Computed values

1. NiGe (R-3m): LDA mean density of states in a window of roughly ±0.2 eV centred on EF 0.641 states/eV per atom, average electron speed at the Fermi level 4.322 10⁵ m/s
2. CaMgTi4O8 (#38): TPSS magnetization M 0.04 μB per atom
3. ZrTe2 (#164), nanosheet, number of layers: 3: GGA-PBE electron work function 4.83 eV
4. Ga4P3As (#156), substitutional Ge on the As site, 1 of 4 replaced: MS2 (remark: doubtful: the moment doesn't fit the electron count, so bands are partly filled on this k-mesh) net μ_spin per cell 0.553 Bohr magnetons, largest on-site spin moment 0.059 Bohr magnetons
5. NbCr2Ga (#40): PET-OMat-S (machine-learned potential) formation energy per atom 0.02 eV/atom
6. Li2GaAlO4 (C2/m), (010) surface, 5.7 Å film: GGA-PBEsol ionisation energy 6.18 eV
7. GaAs (#119), neutral As vacancy, (001) biaxial strain ε = +1%, 32-atom cell, As-rich limit: GGA-PBE (remark: doubtful) energy of formation 3.23 eV
8. Ga2Al5P2As5 (#8), neutral As vacancy (site 1 of 5), 42-atom supercell: GGA-PBE average outward displacement of the defect's nearest neighbors -0.290 Å, max. displacement of host atoms 0.437 Å
9. Al3AsSb2(11-20) slab (#156), 8.5 Å thick: GGA-PBEsol conduction band minimum below the vacuum level 4.28 eV
10. GeSnPCl (#160): GGA-PBEsol mean density of states in a window of roughly ±0.2 eV centred on EF 0.095 states/eV per atom
11. CrF3 (#167): vdW-DF-C09 largest on-site spin moment 2.768 Bohr magnetons; vs lab value: ordered moment = 3 μB (for Cr, 4.2 K)
12. PdNiBi2(11-20) slab (#164), 4.3 Å thick: MACE-MPA-0 (machine-learned potential) surface formation energy 0.55 J/m²
13. RhCo(10-10) slab (#194), 4.5 Å thick: GGA-PBEsol magnetization M 1.25 μB per atom
14. NiFe, (101)-cut slab, thickness ≈ 10 Å, indexed as {111} in the underlying cubic cell, Ru substituted for the outermost Fe: GGA-PBEsol magnetization M 1.15 μB per atom
15. SnGe (#156), substitutional As on the Ge site (site 2 of 3), 1 of 12 replaced: r²SCAN (remark: doubtful: it includes the strain energy of another functional's geometry) substitution energy 0.17 eV
16. B20 NiSi(001) slab (#198), 6.7 Å thick: r²SCAN electron work function 4.66 eV; vs lab value: NiSi (Pnma): work function = 4.82 eV